Mn3MoCo4 [I4/mmm] by MACE-MPA-0 (machine-learned potential) → elastic Debye temperature 437.5 K
YSc$_{2}$InN$_{4}$ [No. 99] by DFT (PBEsol) → elastic Debye temperature 643.0 K
ordered Ge$_{0.5}$Si$_{0.5}$O$_{2}$ [No. 65] by DFT (PBEsol) → elastic Debye temperature 902.4 K
Ba$_{4}$BiTe$_{2}$Br [No. 139] by DFT (PBEsol) → elastic Debye temperature 163.7 K
Ba$_{3}$SSe$_{2}$ [No. 164] by DFT (PBEsol) → elastic Debye temperature 225.3 K
Au3Zn [P4/mmm] by DFT-LDA → elastic Debye temperature 191.1 K
ordered Na$_{1.5}$Li$_{0.5}$ZnGeSe$_{4}$ [No. 1] by r2SCAN meta-GGA → elastic Debye temperature 185.7 K
BeInAlSe$_{4}$ [No. 82] by BEEF-vdW → elastic Debye temperature 266.3 K